Simulation summary

bare Ru(0001) versus methylated amorphous SiO2 (a model of SiOCH), with 2.8 Si-CH3 and 1.4 OH per nm², initial uptake of tricarbonyl(trimethylenemethane)ruthenium after the inhibitor thiophene (100 Pa; a full layer wherever it stays), precursor at 10 Pa; transition-state theory on rev-vdW-DF2//r²SCAN+rVV10 (no better than guessing on published processes) (remark: this method missed its lab check on sticking probabilities; first steps on ideal surfaces, not a film's selectivity; one patch of a glass that a learned potential made; the slab may have a lower form; this approach missed its lab check on selectivity; uptake on Ru(0001) may be too high; uptake on SiOCH may be too low); decadic logarithm of the uptake rate ratio r(Ru(0001))/r(SiOCH) at 150 °C 5.8